First-principles data

| Crystal | Functional | Remark | Result |
|---|---|---|---|
| one V atom on a free-standing graphene membrane with a F-terminated nanopore made by removing one six-membered ring, with 6 rim atoms bearing one F each | rev-vdW-DF2 on r²SCAN+rVV10 geometries | not checked against measurements; a trap on the path costs more to leave; leaving the opening costs more | barrier to cross the sheet from its landing position 0.37 eV |
| single Zr atom on free-standing ML 1H-WS2 with an in-plane S divacancy, both vacancies in the top face at adjacent sites | HSE06+rVV10 on r²SCAN+rVV10 geometries | not checked against measurements; from below, a trap on the path costs more to leave | top-to-bottom penetration barrier (E_b) from the as-landed adsorbed state 4.94 eV; E_b(bottom→top) through the sheet, referenced to the landing site 1.61 eV |
| one Au atom on unsupported 1H-MoS2 monolayer at 4% biaxial tensile strain with a closest pair of S vacancies split between the two faces | RPBE on r²SCAN+rVV10 geometries | not checked against measurements; leaving the opening costs more | barrier to cross the sheet from its landing position 1.58 eV |
| one Zn adatom on free-standing monolayer 1T-PtSe2 with one Pt vacancy | HSE06+rVV10 on r²SCAN+rVV10 geometries | not checked against measurements; may not be converged; a trap on the path costs more to leave; from below, a trap on the path costs more to leave; the highest hop lies on one face, not in the crossing; leaving the opening costs more; this method shows no barrier at that structure | top-to-bottom penetration barrier (E_b) from the as-landed adsorbed state -0.05 eV |
| isolated Nb atom on substrate-free single-layer h-BN with a 21.8° misorientation tilt boundary of pentagons and heptagons having homonuclear N-N bonds | r²SCAN+rVV10 | not checked against measurements; a trap on the path costs more to leave; from below, a trap on the path costs more to leave; the highest hop lies on one face, not in the crossing | top-to-bottom penetration barrier (E_b) from the as-landed adsorbed state 0.92 eV; E_b(bottom→top) through the sheet, referenced to the landing site 0.92 eV |
| one Sr atom on free-standing monolayer 1H-MoS2 with Re in place of one Mo | r²SCAN+rVV10 | not checked against measurements | barrier to cross the sheet from its landing position 7.76 eV |
| Mg adatom on free-standing 1L 1H-MoSe2 with a V_Mo + 3V_Se defect complex of adjacent sites, cut from the upper face | rev-vdW-DF2 on r²SCAN+rVV10 geometries | not checked against measurements; leaving the opening costs more | top-to-bottom penetration barrier (E_b) from the as-landed adsorbed state 0.33 eV; E_b(bottom→top) through the sheet, referenced to the landing site 0.03 eV |
| single Sc adatom on free-standing graphene with a divacancy whose reconstruction gives three five-membered and three seven-membered rings | HSE06+rVV10 on r²SCAN+rVV10 geometries | not checked against measurements | barrier to cross the sheet from its landing position 5.37 eV |
| one Ca atom on free-standing monolayer GaS with one S vacancy in the upper face | RPBE on r²SCAN+rVV10 geometries | not checked against measurements | top-to-bottom penetration barrier (E_b) from the as-landed adsorbed state 2.15 eV; E_b(bottom→top) through the sheet, referenced to the landing site 2.06 eV |
| one P atom on free-standing monolayer 1H-MoS2 with two S vacancies, one in each face and as close as they can be | r²SCAN+rVV10 | r2SCAN+rVV10 missed the one such barrier measured; bonds of the sheet break open; only between two bound sites, not for getting free; leaving the opening costs more | E_a for sheet penetration from the landing site 2.10 eV |